Simulation summary

Calculations on AlGa4BN6 in No. 146 with r2SCAN yield a hole mass (harmonic mean over directions) of 0.697 m_e, a shear modulus (Hill average) of 131.7 GPa, a Young's modulus (Hill average) of 328.3 GPa, an elastic constant C11 of 406.9 GPa and an elastic constant C12 of 141.3 GPa.
Calculations on δ-vanadyl phosphate (under uniaxial strain of +2% in the [001] direction) with r2SCAN yield a hole mass (harmonic mean over directions) of 4.934 m_e, an energy relative to the unstrained cell of 2.877 meV/atom and a uniaxial stress, positive in tension of 3.676 GPa.
Calculations on SnTiZrS6 in No. 156 with AK13 yield a hole mass (harmonic mean over directions) of 1.503 m_e.
With PBEsol, we obtain for HP3-silicon disulfide (P = 3 GPa) a hole mass (harmonic mean over directions) of 0.918 m_e.